Within r2SCAN, the (103) face of Ga₂CuTa (No. 139) is found to have a specific surface energy of 0.75 J/m^2.